DFT results

[r2SCAN+rVV10] α-cristobalite SiO2(101) surface with 4.9 single silanol groups per nm², band of the O-H stretch of weakly hydrogen-bonded OH bonded to Si (2 modes per cell) at the reacting site after the step O-H* + SiPh(OMe)3 → O-SiPh(OMe)2* + MeOH, 1.6 nm² cell (remark: such values missed their lab check in r2SCAN+rVV10; the product may have lower forms; rough for a hydrogen-bonded group): anharmonic vibrational frequency in the Morse approximation = 3543 cm-1
[r2SCAN+rVV10] β-Si3N4(0001) with 6.0 NH2 and 6.0 NH per nm², band of the antisymmetric N-H stretch of weakly hydrogen-bonded NH2 bonded to Si (one mode per cell) at the reacting site before the step N-H* + SiH2I2 → N-SiH2I* + HI, 1.5 nm² cell (remark: such values missed their lab check in r2SCAN+rVV10; rough for a hydrogen-bonded group): anharmonic vibrational frequency in the Morse approximation = 3442 cm-1